With hybrid DFT (HSE06), we obtain for trigonal CoRu5Ni6Cu3 in P31m (remark: doubtful) a ΔH_mix relative to Co2Ni2Cu (P-3m1) and Ru2Ni2Cu (P-3m1) of -76.25 meV/atom.
With hybrid DFT (HSE06), we obtain for monoclinic Co2Ru4Ni6Cu3 in C2/m (remark: doubtful) a ΔH_mix relative to Co2Ni2Cu (P-3m1) and Ru2Ni2Cu (P-3m1) of -54.63 meV/atom.